Bi6MoO9Cl6 (C2/m); HSE06; theoretical band gap 2.19 eV
Zr4CN3 (Pm-3m); r2SCAN; theoretical band gap 0.00 eV
Si15C13O4 (I-4m2); HSE06; theoretical band gap 2.56 eV
Zr2CI2 (P-3m1); HSE06; theoretical band gap 0.00 eV
GaCrSiO5 (Pnma); HSE06; theoretical band gap 4.87 eV
Sc3AlTe4Se2 (I4_1/amd); HSE06; theoretical band gap 0.53 eV
ZnB6N6 (Cm); HSE06; theoretical band gap 0.00 eV
RbBiSiO5 (Pna2_1); HSE06; theoretical band gap 2.65 eV
Pt6Sb (P63/m); r2SCAN; theoretical band gap 0.00 eV
GaAsO3 (Pnma); r2SCAN; theoretical band gap 2.85 eV
YIr2O6 (P-31m); HSE06; theoretical band gap 0.83 eV
MgB3O3(OH)5·5H2O (P-1); HSE06; theoretical band gap 7.10 eV
Si2OSeS2 (P-4n2); r2SCAN; theoretical band gap 2.85 eV
Li8Sr8Mg2Ga8Al13SiN31 (P1); HSE06; theoretical band gap 3.36 eV
SrCa3Mn8O16 (P2_1/m); r2SCAN+U; theoretical band gap 2.38 eV
BaMo3(OH)S3 (P2_1/m); HSE06; theoretical band gap 0.14 eV